Computed values

At the r2SCAN+D3(BJ) level, Ta2Se in P4/nmm (-2% biaxial strain in the (001) plane) shows a (001) out-of-plane strain of 1.890 %. At the LDA level, Ir7In in Fm-3m (remark: doubtful: it includes the strain energy of another functional's geometry) shows an enthalpy of formation of 0.07 eV/atom. According to PBEsol, TiMoPtSi3 (titanium molybdenum platinum silicide) in No. 38 has a volume per atom of 14.3 Å3/atom. According to r2SCAN, Sr2LaRuO6 (strontium lanthanum ruthenium oxide) in No. 2 has a volume per atom of 14.8 Å3/atom. According to PBEsol, Mg2Cd3S5 (magnesium cadmium sulfide) in No. 119 has a me* of 0.19 m0. At the WC level, Pd3CuO in Pm-3m (remark: without LO-TO splitting) shows a highest phonon wavenumber at q = 0 (without LO–TO splitting) of 585 cm⁻¹. At the PBEsol level, LaCmBr3Cl3 in No. 174 shows a magnetization M of 0.88 μB/atom. According to r2SCAN, BaPtCdGa2 intermetallic in No. 119 (-2.25% uniaxial strain along [110]) has a calculated VBM–CBM gap of 0.00 eV. At the PET-OMat-S (machine-learned potential) level, LaPtGe2Si in No. 107 shows a volume per atom of 19.8 Å3/atom. According to PBEsol, wurtzite-derived β-copper gallium oxide (-2.4% biaxial strain in the (010) plane, other dimensions held) has an E_strained − E_unstrained of 11.22 meV per atom and a direction-averaged in-plane stress σip (positive for tension) of -6.405 GPa. According to PBEsol, NbCoGe in Pnma has a volume per atom of 13.7 Å3/atom. According to HSE06, Na2Al2As3 (sodium aluminum arsenide) in No. 14 (-1.2% biaxial strain in the (010) plane) has a calculated VBM–CBM gap of 1.85 eV.